Calculated properties

[r²SCAN+rVV10] tetragonal MgSiAs2 (110)/tetragonal AgAlSe2 (110) heterojunction, lattice match 2 (remark: this method missed its lab check): valence offset (film less substrate) = 0.46 eV, conduction offset (film less substrate) = 0.13 eV
[r²SCAN+rVV10 with HSE06 band edges] tetragonal InGaP2 (112) [zincblende (110)]/cubic Rb2Se (110) heterojunction: valence offset (film less substrate) = 0.89 eV, conduction offset (film less substrate) = 0.04 eV
[r²SCAN+rVV10 with HSE06 band edges] orthorhombic SrCaGe (100)/monoclinic ZnWO4 (010) heterojunction: valence offset (film less substrate) = 3.84 eV, conduction offset (film less substrate) = 0.34 eV
[HSE06] cubic ZnSe (110)/tetragonal CuGaSe2 (110) heterojunction: valence offset (film less substrate) = -0.76 eV [lab value: the interface of ZnSe with CuGaSe2 (chalcopyrite): valence band offset = 0.6 eV (in size, XPS)]
[r²SCAN+rVV10 with HSE06 band edges] cubic SrS (100)/monoclinic GeS2 (001) heterojunction: valence offset (film less substrate) = 1.80 eV, conduction offset (film less substrate) = 1.76 eV
[r²SCAN+rVV10 with HSE06 band edges] rhombohedral YOF (0001)/SiO2 (101) [P4_12_12] heterojunction: valence offset (film less substrate) = 1.08 eV, conduction offset (film less substrate) = 0.19 eV
[r²SCAN+rVV10 with HSE06 band edges] F-43m GaP(110) on R-3c LaAlO3(10-14): valence offset (film less substrate) = 3.46 eV, conduction offset (film less substrate) = 0.43 eV
[r²SCAN+rVV10 with HSE06 band edges] cubic PbTe (110)/trigonal Si3N4 (10-10) heterojunction: valence offset (film less substrate) = 1.81 eV